Calculated properties

We ran r2SCAN on Ga₇La₂Mg₁₂ [P3̄] and found that its plasma frequency is 3.16 eV, its rms Fermi velocity is 4.71 ×10⁵ m/s, its resistivity times mean free path is 24.3 ×10⁻¹⁶ Ω m², its lowest plasma frequency is 2.56 eV, its highest plasma frequency is 4.10 eV and its resistivity times mean free path along best axis is 15.2 ×10⁻¹⁶ Ω m². We ran r2SCAN on GaGeNb₄ [P4/mcc] and found that its bulk modulus is 184 GPa. When Al₅CuLaRh [Imm2] is calculated with r2SCAN (remark: metallic, and in good metals electrons carry most of the heat), the bulk over shear modulus is 1.70, the longitudinal sound speed is 5.89 km/s, the transverse sound speed is 3.38 km/s, the mean sound speed is 3.76 km/s, the Debye temperature is 428 K and the minimum lattice thermal conductivity is 1.0 W/(m K). We ran r2SCAN on BaNi₂Sb₂ [P2₁/m] and found that its interband ε2 (0.5 eV) is 49, its interband ε2 (0.75 eV) is 36, its interband ε2 (1 eV) is 22, its interband ε2 (1.25 eV) is 14, its interband ε2 (1.5 eV) is 13 and its interband ε2 (2 eV) is 7.6.